Calculated properties

With r2SCAN, we obtain for OSr2Te (No. 129) a density of 4.86 g/cm³, an energy above competing phases of 1 meV/atom and a cohesive energy of 4.68 eV/atom. Calculations on sudburyite (PdSb) (No. 194) with r2SCAN yield a bulk modulus of 115 GPa.